Simulation summary

Zn$_3$In$_2$O$_6$ (space group R3m, #160), +3% biaxial (0001) strain at constant perpendicular cell length by PBEsol => elastic strain energy 24.04 meV atom⁻¹, average of the two in-plane principal stresses (tension taken as positive) 9.355 GPa